* cubic Au₇Mg (#225): r²SCAN N(E_F) including spin-orbit coupling 0.33 per eV per atom
* tetragonal Pt₂YSi₂ (#129): r²SCAN N(E_F) including spin-orbit coupling 0.44 per eV per atom, cohesive energy including spin-orbit coupling 5.89 eV/atom
* orthorhombic AuLa₃Ge₂ (#62): r²SCAN N(E_F) including spin-orbit coupling 0.50 per eV per atom
* monoclinic PdNi₃Zr₂HfAs₄ (#6): r²SCAN N(E_F) including spin-orbit coupling 0.12 per eV per atom
* rhombohedral Tl₃AsPo₃ (#160): r2SCAN+rVV10 N(E_F) including spin-orbit coupling 0.07 per eV per atom
* orthorhombic In₂AuTe (#31): r2SCAN+rVV10 N(E_F) including spin-orbit coupling 0.19 per eV per atom
* MnAg2Au (I-4m2): r²SCAN N(E_F) including spin-orbit coupling 0.34 per eV per atom
* Y2CuGeBi (P63/mmc): r²SCAN N(E_F) including spin-orbit coupling 0.23 per eV per atom
* tetragonal ZnRh₅W₄ (#123): r²SCAN N(E_F) including spin-orbit coupling 0.45 per eV per atom, cohesive energy including spin-orbit coupling 6.03 eV/atom
* tetragonal USbN (#129): r²SCAN N(E_F) including spin-orbit coupling 1.05 per eV per atom
* orthorhombic In₂Ti₄Hf₂C (#71): r²SCAN N(E_F) including spin-orbit coupling 0.61 per eV per atom
* orthorhombic Rh₃OsPa₄ (#25): r²SCAN N(E_F) including spin-orbit coupling 1.16 per eV per atom
* orthorhombic Ga₂Au₃Pt (#36): r²SCAN N(E_F) including spin-orbit coupling 0.28 per eV per atom
* monoclinic La₆Sb₅Se (#12): r2SCAN+rVV10 N(E_F) including spin-orbit coupling 0.23 per eV per atom
* HfZrMoPt (F-43m): r²SCAN N(E_F) including spin-orbit coupling 0.37 per eV per atom
* trigonal Gd₂SbI₂ (#164): r2SCAN+rVV10 N(E_F) including spin-orbit coupling 0.35 per eV per atom